Within r2SCAN+rVV10, the reaction O-H* + O-Co(C5H5)* → (O)2Co* + CpH (later ligand exchange; following O-H* + CoCp2 → O-Co(C5H5)* + CpH; the grafted Co is bonded to one O and two OH of the surface) on hydroxylated α-Al2O3(0001), with 15.3 bridging OH per nm² (1.37 nm² cell) (remark: not checked against measurements; its electronic state is in doubt; the initial surface has a lower form; the reference surface isn't in its lowest form; the surface rearranged as it relaxed) is found to have an energy change of reaction to the separated products at the most favorable site identified of 1.66 eV. the decomposition of adsorbed TaF₅ to adsorbed TaF₄ and adsorbed F on silicon-terminated TaSi₂(101̄2) with 15.7 preadsorbed silicon atoms per square nanometer (A = 1.53 nm²) was studied in r2SCAN+rVV10//rev-vdW-DF2 (remark: this method puts whole depositions too far uphill; the surface itself rearranges; the layer rearranges into a lower form than its reference; an adsorbed state may be short-lived; the layer has a lower arrangement that the search missed; the layer is metastable), where its reaction energy with each species adsorbed separately equals 0.04 eV.